{"compound": "MnNiIrPt", "space_group": "Pmmm", "method": "r2SCAN", "formation energy [eV/atom]": -0.29}
{"compound": "Ge2N2O", "space_group": "Cmc21", "method": "SevenNet-l3i5 (machine-learned potential)", "formation energy [eV/atom]": -0.57}